Calculated properties

We ran r2SCAN+rVV10 on the (001) surface of Ga3OCl5 in P-1 and found that its surface formation energy is 0.11 J m-2. We ran r2SCAN+U+rVV10 on CuMg4O5 in P-1 and found that its largest atom-resolved magnetic moment is 0.71 μB, its spontaneous magnetization is 0.00 T and its energy gain of the FM state over the most stable alternative spin configuration is -0.8 meV per magnetic atom. When Cd3Ge2Te3Se2 in R3m is calculated with MPB, on r2SCAN+rVV10 with the gap of HSE06, the smallest centre-to-centre separation of a waveguide pair at λ = 1550 nm is 817 nm. We ran r2SCAN on BaLa4O6 in C2/m and found that its crystal density is 6.64 g/cc, its decomposition energy ΔEd (compound minus competing phases) is 79 meV per atom, its cohesive energy is 6.43 eV atom⁻¹ and its Fermi-level density of states is 0.17 per eV per atom. We ran r2SCAN+rVV10 on the (112) surface of LiHgTaS4 in I-4 and found that its surface formation energy is 0.39 J m-2. When SrTh2B2O8 in R-3m is calculated with r2SCAN, of the electrons alone, at long wavelengths, the double refraction is 0.026 and the n is 2.108. When ReAlSi in I4mm is calculated with HSE06 with spin-orbit coupling where it matters, averaged at 300 K, over all directions, the average effective mass of holes with the HSE06 hybrid functional is 0.34 m_0. When Ca2Fe6AlTi6TaO24 in R-3 is calculated with r2SCAN+U, the E_form is -2.77 eV atom⁻¹.